Simulation summary

With PBEsol, we obtain for K₂SnI₆ in P4/mnc, no. 128 a ΔHf of -1.05 eV atom⁻¹.
With PET-OMat-S (machine-learned potential), we obtain for Ti₄NiAg in P4/mmm, no. 123 (under biaxial strain of +2% in the (110) plane, other dimensions fixed) a strain energy per atom of 10.19 meV/atom and a mean in-plane normal stress in the tension-positive convention of 4.862 GPa.
With mBEEF, we obtain for Ir₇RhNi₂ in P3m1, no. 156 (+3% strain applied along the [0001] axis) (remark: doubtful: the average over energy may be far from the value at the Fermi level itself, and can even change the other way) a D(E) averaged from about 0.2 eV below to about 0.2 eV above EF of 1.375 states/eV per atom.
With rMS-RPBEl, we obtain for HfTa₂AlC₄ in P1, no. 1 (P1 site ordering, fraction of unlike pairs = 50%) a calculated E_gap of 0.00 eV.
With PBEsol, we obtain for PbCoS₂ in P4/nmm, no. 129 (AFM stacking of FM (100) layers) a volume of 18.5 Å^3/atom.
Calculations on PNO₂F₆ in C2/m, no. 12 (+2% (001) biaxial strain) with B1WC yield a calculated direct gap Eg,dir of 5.370 eV.
With mBJ, we obtain for ZnGa3AsTe4 in P1 a me* of 0.18 m₀.
Calculations on zirconium orthogermanate (ZrGeO₄) in P2₁/c, no. 14 with SCAN yield a harmonic mean of the directional hole effective masses of 1.936 m₀.
Calculations on Re₅Si in Cmmm, no. 65 (fixed Re₅Ga cell) with AM05 yield a D(E) averaged from about 0.2 eV below to about 0.2 eV above EF of 1.022 states/eV per atom.
Calculations on PbTaNbV2O11 in R3m (+2% biaxial strain in the (0001) plane, other dimensions held) with PBEsol yield a calculated direct gap Eg,dir of 2.422 eV.
With LDA, we obtain for MnMo₅ in Cmmm, no. 65 (remark: not the ground state) a magnetic moment of 0.04 μB/atom.
Calculations on WCrO₆ in P4/nmm, no. 129 with r2SCAN yield a ΔHf of -1.76 eV atom⁻¹.